First-principles data

| compound | system | theory | remark | result |
|---|---|---|---|---|
| In3 cluster adsorbed on graphene | lowest form found, unreacted with the surface | rev-vdW-DF2 | the same calculation in r2SCAN+rVV10 missed its lab check | binding energy per atom against isolated adatoms (positive if bound) 0.28 eV; energy to detach one atom as an isolated adatom 0.56 eV; binding energy per atom against free atoms (positive if bound) 1.18 eV |
| Ag_6 on TiN(111):O, with O in all sites of the next N layer | lowest form found, unreacted with the surface | PBEsol | the same calculation in r2SCAN+rVV10 missed its lab check; an idealized termination | binding energy per atom against isolated adatoms (positive if bound) 0.82 eV; energy to detach one atom as an isolated adatom 1.19 eV; energy per atom relative to the bulk metal 1.16 eV; binding energy per atom against free atoms (positive if bound) 1.93 eV; energy to split into adsorbed clusters of 4 and 2 atoms 1.83 eV; energy to split into adsorbed clusters of 3 and 3 atoms 0.86 eV |
| Pt_3 supported on non-terminated Ge(100) with a p(2×2) buckled-dimer structure | lowest form found, including any reaction with the surface | r2SCAN+rVV10 | this method missed its lab check; an atom lies within the surface; it reacts with the surface, and a lower structure may well be missing | binding energy per atom against isolated adatoms (positive if bound) 0.85 eV; energy per atom relative to the bulk metal 0.11 eV; binding energy per atom against free atoms (positive if bound) 6.00 eV |
| Cu_6 cluster adsorbed on Ti(0001) | lowest form found, unreacted with the surface | r2SCAN+rVV10 | this method missed its lab check; the slab's magnetism may be an artefact | binding energy per atom against isolated adatoms (positive if bound) 0.41 eV; energy per atom relative to the bulk metal 0.12 eV; binding energy per atom against free atoms (positive if bound) 4.02 eV; energy to split into adsorbed clusters of 4 and 2 atoms 0.62 eV; energy to split into adsorbed clusters of 3 and 3 atoms 0.75 eV |
| a 6-atom Au cluster on bare monoclinic HfO2(-111) | lowest form found, unreacted with the surface | PBEsol | the same calculation in r2SCAN+rVV10 missed its lab check; rests on an intact structure that is metastable against reacting with the surface | binding energy per atom against isolated adatoms (positive if bound) 1.42 eV; energy to detach one atom as an isolated adatom 2.13 eV; energy per atom relative to the bulk metal 1.07 eV; binding energy per atom against free atoms (positive if bound) 2.67 eV; energy to split into adsorbed clusters of 4 and 2 atoms 0.91 eV; energy to split into adsorbed clusters of 3 and 3 atoms 2.29 eV |
| Ni 3-atom cluster on the bare (001) face of tetragonal W₂N (β-Mo₂N-type) | lowest form found, unreacted with the surface | RPBE | the same calculation in r2SCAN+rVV10 missed its lab check; rests on an intact structure that is metastable against reacting with the surface; the surface is metastable, as it has a lower form | binding energy per atom against isolated adatoms (positive if bound) -0.01 eV; energy to detach one atom as an isolated adatom 0.50 eV; energy per atom relative to the bulk metal 0.23 eV; binding energy per atom against free atoms (positive if bound) 3.90 eV |
| Ir_4/SiO₂(101) (α-cristobalite, 4.9 Si-CH₃ nm⁻²) | lowest form found, unreacted with the surface | rev-vdW-DF2 | the same calculation in r2SCAN+rVV10 missed its lab check; rests on an intact structure that is metastable against reacting with the surface; a cluster changed between flat and heaped in this method | binding energy per atom against isolated adatoms (positive if bound) 3.63 eV; energy to detach one atom as an isolated adatom 5.17 eV; energy per atom relative to the bulk metal 3.62 eV; binding energy per atom against free atoms (positive if bound) 4.09 eV; energy to split into adsorbed clusters of 2 and 2 atoms 4.82 eV |
| a 3-atom In cluster on Co(0001) | lowest form found, unreacted with the surface | r2SCAN+rVV10 | this method missed its lab check | binding energy per atom against isolated adatoms (positive if bound) 0.04 eV; energy to detach one atom as an isolated adatom 0.10 eV; binding energy per atom against free atoms (positive if bound) 3.24 eV |
| a 2-atom W cluster on Si(111), with one CH3 on each top Si atom | lowest form found, unreacted with the surface | r2SCAN+rVV10 | this method missed its lab check; rests on an intact structure that is metastable against reacting with the surface | binding energy per atom against isolated adatoms (positive if bound) 1.90 eV; energy to detach one atom as an isolated adatom 3.80 eV |
| Sn_6 adsorbed on pristine β-Mo₂N(001) | lowest form found, unreacted with the surface | PBEsol | the same calculation in r2SCAN+rVV10 missed its lab check | binding energy per atom against isolated adatoms (positive if bound) -0.20 eV; energy to detach one atom as an isolated adatom -0.64 eV; energy to split into adsorbed clusters of 4 and 2 atoms -0.02 eV; energy to split into adsorbed clusters of 3 and 3 atoms -0.18 eV |
| supported Ru_2 cluster on bare ZrN(100) | lowest form found, unreacted with the surface | r2SCAN+rVV10 | this method missed its lab check | binding energy per atom against isolated adatoms (positive if bound) 0.32 eV; energy to detach one atom as an isolated adatom 0.64 eV; energy per atom relative to the bulk metal 1.81 eV; binding energy per atom against free atoms (positive if bound) 4.86 eV |
| Ag_3 on hydroxylated α-Al₂O₃(0001) (15.3 bridging OH nm⁻²) | lowest form found, unreacted with the surface | PBEsol | the same calculation in r2SCAN+rVV10 missed its lab check | binding energy per atom against isolated adatoms (positive if bound) 0.95 eV; energy to detach one atom as an isolated adatom 0.94 eV; energy per atom relative to the bulk metal 1.68 eV; binding energy per atom against free atoms (positive if bound) 1.40 eV |
| Ta_4 cluster on an h-BN monolayer | lowest form found, unreacted with the surface | HSE06+D3(BJ)//r2SCAN+rVV10 | the same calculation in r2SCAN+rVV10 missed its lab check | binding energy per atom against isolated adatoms (positive if bound) 3.68 eV; binding energy per atom against free atoms (positive if bound) 4.31 eV; energy to split into adsorbed clusters of 2 and 2 atoms 6.58 eV |
| a 6-atom Ta cluster on Cu(111) | lowest form found, unreacted with the surface | r2SCAN+rVV10 | this method missed its lab check; a larger cell may hold a lower, longer shape | binding energy per atom against isolated adatoms (positive if bound) 2.38 eV; energy to detach one atom as an isolated adatom 3.13 eV; energy per atom relative to the bulk metal 1.85 eV; binding energy per atom against free atoms (positive if bound) 6.46 eV; energy to split into adsorbed clusters of 4 and 2 atoms 3.58 eV |
| W_6 cluster adsorbed on Ir(111) | lowest form found, unreacted with the surface | PBEsol | the same calculation in r2SCAN+rVV10 missed its lab check; a larger cell may hold a lower, longer shape | binding energy per atom against isolated adatoms (positive if bound) 0.45 eV; energy to detach one atom as an isolated adatom 0.69 eV; energy per atom relative to the bulk metal 1.28 eV; binding energy per atom against free atoms (positive if bound) 7.87 eV; energy to split into adsorbed clusters of 4 and 2 atoms 1.75 eV; energy to split into adsorbed clusters of 3 and 3 atoms 0.91 eV |
| W_6 cluster adsorbed on Ag(111) | lowest form found, unreacted with the surface | PBEsol | the same calculation in r2SCAN+rVV10 missed its lab check; rests on an intact structure that is metastable against reacting with the surface | binding energy per atom against isolated adatoms (positive if bound) 3.58 eV; energy to detach one atom as an isolated adatom 4.23 eV; energy per atom relative to the bulk metal 2.81 eV; binding energy per atom against free atoms (positive if bound) 6.33 eV; energy to split into adsorbed clusters of 4 and 2 atoms 4.52 eV; energy to split into adsorbed clusters of 3 and 3 atoms 3.79 eV |
| Co_2/4H-SiC(0001) with each topmost Si atom capped by one H | lowest form found, including any reaction with the surface | HSE06+D3(BJ)//r2SCAN+rVV10 | the same calculation in r2SCAN+rVV10 missed its lab check; it reacts with the surface, and a lower structure may well be missing | binding energy per atom against isolated adatoms (positive if bound) 0.22 eV; binding energy per atom against free atoms (positive if bound) 1.80 eV |
| Pd_4 cluster adsorbed on W(110) | lowest form found, unreacted with the surface | PBEsol | the same calculation in r2SCAN+rVV10 missed its lab check | binding energy per atom against isolated adatoms (positive if bound) 0.12 eV; energy to detach one atom as an isolated adatom 0.19 eV; energy per atom relative to the bulk metal -0.71 eV; binding energy per atom against free atoms (positive if bound) 5.15 eV; energy to split into adsorbed clusters of 2 and 2 atoms 0.27 eV |
| In_4 cluster adsorbed on Ta(110) | lowest form found, unreacted with the surface | r2SCAN+rVV10 | this method missed its lab check | binding energy per atom against isolated adatoms (positive if bound) 0.22 eV; energy to detach one atom as an isolated adatom 0.34 eV; binding energy per atom against free atoms (positive if bound) 3.39 eV; energy to split into adsorbed clusters of 2 and 2 atoms 0.52 eV |
| Ru_2 on bare wz-ZnO(101̄0) | lowest form found, unreacted with the surface | PBEsol | the same calculation in r2SCAN+rVV10 missed its lab check; rests on an intact structure that is metastable against reacting with the surface | binding energy per atom against isolated adatoms (positive if bound) 1.63 eV; energy to detach one atom as an isolated adatom 3.27 eV; energy per atom relative to the bulk metal 3.62 eV; binding energy per atom against free atoms (positive if bound) 4.14 eV |
| Sn_5 cluster on the clean distorted cubic TaN(100) surface | lowest form found, unreacted with the surface | r2SCAN+rVV10 | this method missed its lab check; the slab's magnetism may be an artefact; a soft, vacancy-free slab, unlike the real crystal | binding energy per atom against isolated adatoms (positive if bound) 0.02 eV; energy to detach one atom as an isolated adatom 0.36 eV; binding energy per atom against free atoms (positive if bound) 3.57 eV; energy to split into adsorbed clusters of 3 and 2 atoms 0.41 eV |
| Ag_2 cluster supported on a WS₂ monolayer | lowest form found, unreacted with the surface | rev-vdW-DF2 | the same calculation in r2SCAN+rVV10 missed its lab check | binding energy per atom against isolated adatoms (positive if bound) 0.62 eV; energy to detach one atom as an isolated adatom 1.24 eV; energy per atom relative to the bulk metal 1.57 eV; binding energy per atom against free atoms (positive if bound) 1.20 eV |
| Ir_2 cluster adsorbed on Ru(0001) | lowest form found, unreacted with the surface | RPBE | the same calculation in r2SCAN+rVV10 missed its lab check | binding energy per atom against isolated adatoms (positive if bound) 0.16 eV; energy to detach one atom as an isolated adatom 0.31 eV; energy per atom relative to the bulk metal 0.95 eV; binding energy per atom against free atoms (positive if bound) 5.58 eV |
| a 2-atom Rh cluster on bare Si0.5Ge0.5(100), with buckled dimers (p(2×2)) | lowest form found, including any reaction with the surface | r2SCAN+rVV10 | this method missed its lab check; an atom lies within the surface; includes the cost of raising sunken adatoms to the surface; it reacts with the surface, and a lower structure may well be missing | binding energy per atom against isolated adatoms (positive if bound) 0.09 eV |